DFT results

[HSE12s] Ge₂HfO₈Sn (I-4, #82): calculated smallest direct gap = 4.655 eV